reaction NH3* → NH2* + H* on Ru(0001) precovered with 0.6 cymene per nm², 1.59 nm² cell, cymene: p-cymene by harmonic transition-state theory on RPBE//rev-vdW-DF2 (remark: any barrier to entering the layer is left out) => log10 of the reactive uptake coefficient at 300 °C, excluding site blocking by the layer -8.7
H$_{2}$S/β-Si$_{3}$N$_{4}$(0001) (clean surface), coverage 0.67 per nm², reacted: split into SH (on Si) and H (on N), 1 S-H bond opened by HSE06-D3//r2SCAN+rVV10 (remark: not checked against measurements; the surface is metastable, as it has a lower form; other products may be lower) => reactive adsorption energy relative to the gas-phase molecule (negative = exothermic) -3.50 eV
one Ru atom on free-standing pristine monolayer 1T-PtSe2, where it lands by r2SCAN+rVV10 => Bader charge on the Ru atom 0.35 e, atomic moment of ruthenium by Hirshfeld analysis 1.50 μ_B, net spin magnetization 2 μ_B, d$_{min}$(Ru–Se) 2.33 angstrom, d$_{min}$(Ru–Pt) 2.63 angstrom
OH-terminated amorphous SiO$_{2}$ (4.1 OH nm⁻²), reaction OH* + imidazole → N2C3H3* + H2O, cell footprint 1.45 nm² by r2SCAN+rVV10 (remark: this method missed its lab check on barriers; one patch of a glass that a learned potential made; the adsorbed and transition states count from slightly different forms of the surface; the reference surface relaxed to a lower form; the slab has a lower form) => E$_{a}$ from the adsorbed state 2.09 eV
Σ37 (610)[001] symmetric tilt grain boundary in CsCl-type IrAl by RPBE (remark: not checked against measurements) => grain boundary formation energy 1.094 J/m2
gaseous MoBr3Cl by PW6B95-D3(BJ)//ωB97X-D3(BJ) (remark: the singlet is spin-contaminated, so the true gap may be twice this) => singlet–triplet gap (E$_{S}$ − E$_{T}$) 31.8 kJ mol⁻¹
an isolated pair of neutral Ar and Ta atoms, lowest electronic state found, spin-unrestricted by scalar-relativistic r2SCAN => ⟨S^2⟩ at 0.3 Å separation 3.76, ⟨S^2⟩ at 0.35 Å separation 3.76, ⟨S^2⟩ at 0.4 Å separation 0.78, ⟨S^2⟩ at 0.45 Å separation 0.77, ⟨S^2⟩ at 0.5 Å separation 0.77, ⟨S^2⟩ at 0.6 Å separation 3.75
initially bare Al(111), after adsorbing 10.9 S per nm², 0.83 nm² cell by r2SCAN+rVV10 (remark: a rebuilt layer, which a real surface needn't reach; from a provisional projection) => pre-modification mean ICOHP of the Al-Al back bonds that survive, at surface Al that becomes bonded to 1 added S -1.79 eV, post-modification mean ICOHP of surviving Al-Al back bonds at surface Al bonded to 1 added S -1.91 eV
gaseous TaO(OH), name: hydroxooxotantalum by ωB97X-D3(BJ) => minimum Ta–O distance between central atom and ligand 1.700 angstrom, maximum centre-to-ligand Ta–O distance 1.871 angstrom, ∠O–Ta–O 111 °
gas-phase reaction GaH3(AsH3) → GaH3 + AsH3 by a collision-limit estimate on r2SCAN-D4//PBE0-D3(BJ) (remark: not checked against measurements) => log10 of the upper limit to the high-pressure-limit rate constant (s⁻¹) at 200 °C 11.3, log10 of the upper limit to the high-pressure-limit rate constant (s⁻¹) at 300 °C 12.0, log10 of the upper limit to the high-pressure-limit rate constant (s⁻¹) at 400 °C 12.5
hexagonal silicon carbide (space group P6$_{3}$mc), one Al atom replacing one Si atom at the (5,3)-type triple Shockley SF on (0001), polytype 4H, Zhdanov indices listed towards the silicon face, defect charge -1, with respect to its bulk h site on whichever side of the polar fault is lower in energy by PBEsol on rescaled r2SCAN geometries (VASP) (remark: not checked against measurements; uncertain by about 0.01 eV from the potential step across the fault) => relative energy of the site in a cubic-stacked layer 0.9 Å from the fault centre towards the anion-terminated face 0.137 eV, relative energy of the site with local hexagonal stacking 1.6 Å from the fault midplane on the cation-face side 0.068 eV
amorphous oxide with a metal composition of In:Ga:Zn = 4:2:3, O atom (bonded to 3 In and 1 Ga; 3.33 Å from the defect) at an O vacancy (charge 0; the missing O was bonded to 2 In and 2 Zn; nearest metals In at 1.7 Å, In at 2.2 Å, Zn at 2.2 Å, Zn at 2.6 Å and In at 3.4 Å) by r²SCAN (remark: such values missed their lab check; a learned potential made the glass) => NQCC C_Q for ¹⁷O 2.35 MHz, η$_{Q}$ 0.42
bare W(110), reaction Hf(NMe2)4 → C8H23HfN4* + H* (by C-H scission; Hf(NMe2)4 = tetrakis(dimethylamido)hafnium) at a full inhibitor layer of bis(dimethylamino)dimethylsilane (bound by SiMe2(NMe2)2 → SiC4H12N* + C2H6N*; 1.3 per nm²), less one molecule per cell,, 1.48 nm² cell, gas at 10 Pa by transition-state theory on r2SCAN+rVV10 (remark: not checked against measurements; with estimated vibrations) => activation energy for reaction out of the adsorbed state from the Arrhenius equation at 250 °C 0.38 eV, log10 of the pre-exponential factor for the reaction from the adsorbed state in s⁻¹ at 250 °C 13.1, log10 k$_{fwd}$ (k$_{fwd}$ in s⁻¹, adsorbed reactant) at 250 °C 9.5, log k$_{b}$ (base 10, backward reaction, s⁻¹) at 250 °C 4.2, log10 γ (γ = reaction probability per collision) at 250 °C 0.0
decomposition of surface-bound NH$_{2}$N to surface-bound NHN and hydrogen adatom on Rh(211) by RPBE//rev-vdW-DF2 => energy barrier for the surface reaction from the adsorbed initial state 0.68 eV
amorphous InGaZnO4, O atom (neighbours Ga at 1.85 Å (which has 4 O), Zn at 1.89 Å (3 O), Zn at 1.97 Å (4 O); 2.65 Å from the defect) at interstitial H (charge 0; as H on metal; nearest metals Zn at 1.7 Å, Zn at 1.7 Å, Ga at 3.1 Å, Ga at 3.2 Å and Zn at 3.4 Å) by r²SCAN (remark: a learned potential made the glass; the structure isn't a minimum in HSE06; this form is never the stable one in HSE06) => Fermi contact coupling A$_{iso}$ of ¹⁷O -9.7 MHz, ¹⁷O HFC tensor principal value of least magnitude 5.1 MHz, ¹⁷O hyperfine principal value (intermediate in magnitude) 5.1 MHz, ¹⁷O hyperfine principal value (largest in magnitude) -39.3 MHz
monoclinic Al$_{7}$GaN$_{8}$ (space group Cm), Cr$_{\mathrm{Al}}$, atomically ordered alloy, substitution at the 4b Wyckoff site, 4 neighbouring N atoms, average site–N distance 1.89 Å by DD-RSH-CAM (remark: this method missed its lab check) => highest stable charge state 1 e
breaking of the Zr-O bond in a cluster model of ZrO$_{2}$, Zr(OH)$_{3}$-OZr(OH)$_{3}$, on reaction with H$_{3}$PO$_{4}$ in the aqueous phase, 3 additional explicit water molecules, 1 M etchant, pathway in which the metal first binds the incoming group by ωB97M-V/C-PCM//B3LYP-D4 (remark: this method missed its lab check; includes the metal's uptake of water; the metal may hold too few waters; forms with a further bridge, which can be much lower, were left out) => free-energy change from the separated reactants to the third intermediate at 25 °C (scissile bond intact, incoming non-water group coordinated to the metal) -118.7 kJ mol⁻¹, Gibbs energy of the fourth intermediate relative to the separated reactants (with the bond whole and a new group other than water on the metal, 25 °C) -155.7 kJ/mol, relative Gibbs energy of transition state 5 (Zr–O scission, 25 °C, separated reactants = 0) -51.4 kJ mol⁻¹, ΔG(separated reactants → product complex) at 25 °C -106.7 kJ mol⁻¹
vacant Si site on the Ir/Si-terminated (010) facet of IrSi (structure type MnP), bulk-truncated surface by r2SCAN + transition-state theory with r2SCAN vibrations (remark: this method missed its lab check on pure metals' adatoms; the perfect crystal would probably distort at 0 K; a lower path may exist; this ideal face wouldn't be stable in equilibrium; the crystal distorts easily, so it may depend on the cell; may not be converged with the cell's size) => log10 surface mass diffusivity δD [cm³/s], stoichiometric crystal, [100] direction, 100 °C -33.9, log10 surface mass diffusivity δD [cm³/s], stoichiometric crystal, [100] direction, 300 °C -25.2, log10 surface mass diffusivity δD [cm³/s], stoichiometric crystal, [100] direction, 400 °C -22.9
the reaction Al(CH3)3F* + TiF3* → Al(CH3)2F* + Ti(CH3)F3* on Al-terminated γ-TiAl(110) by optB88-vdW//rev-vdW-DF2 (remark: the same calculation in rev-vdW-DF2 missed its lab check; a lower minimum lies just before the saddle) => activation energy relative to the separately adsorbed reactants 0.58 eV
amorphous oxide with a metal composition of In:Ga:Zn = 1:2:1, Ga atom (bonded to 5 O at 1.83 to 2.25 Å), undefected host, quenched structure no. 3 by r2SCAN with semicore states (remark: such values missed their lab check; a learned potential made the glass) => ⁷¹Ga quadrupole coupling C_Q (eQV_zz/h) -27.6 MHz
SiF2 adsorbed on Mo(110) by RPBE//rev-vdW-DF2 (remark: the same calculation in rev-vdW-DF2 missed its lab check on binding energies) => adsorption free energy in the harmonic approximation at 200 °C and 10 Pa -0.66 eV, adsorption free energy in the harmonic approximation at 300 °C and 10 Pa -0.42 eV, adsorption free energy in the harmonic approximation at 400 °C and 10 Pa -0.17 eV
oxygen adatom on a single layer of GaS in vacuum, with no substrate by HSE => q at E$_{F}$ = E$_{VBM}$ + E$_{g}$/2 0.00 e, q of the only stable charge state 0.00 e
carbon substituting for oxygen near the interface of amorphous Al$_{2}$O$_{3}$ on amorphous InGaZnO$_{4}$, at a depth of 1.2 Å in amorphous InGaZnO$_{4}$ from interface 1 by HSE (remark: one site in one model; a metastable level; the glass itself may hold the carrier; includes a wider rearrangement of the stack; this method missed its lab check) => (+2/+1) charge transition level above the a-InGaZnO$_{4}$ VBM 2.57 eV
amorphous oxide with a metal composition of In:Ga:Zn = 1:4:1, O atom (neighbours Ga at 1.82 Å (which has 4 O), Ga at 1.89 Å (4 O), Zn at 2.01 Å (5 O); 3.13 Å from the defect) at an O vacancy holding one H (charge +1; as H on metal; the missing O was bonded to 3 Ga; nearest metals Ga at 1.8 Å, Ga at 2.3 Å, Ga at 2.8 Å, Ga at 3.0 Å and Ga at 3.1 Å) by LAK on r2SCAN geometries (remark: such values missed their lab check; a learned potential made the glass; the sign means little, as η is near 1) => NQCC C_Q for ¹⁷O -4.68 MHz, η$_{Q}$ 0.98